According to PBEsol+U, ordered Mg$_{0.5}$Hg$_{0.25}$Zn$_{0.25}$Te$_{0.75}$S$_{0.25}$ (space group Cm, monoclinic) has a harmonic average of the effective mass of holes over crystal directions of 0.287 m0 and a formation energy referenced to the I$\bar{4}$2m phases of Mg$_2$HgZnS$_4$ and Mg$_2$HgZnTe$_4$ of 16.51 meV atom⁻¹.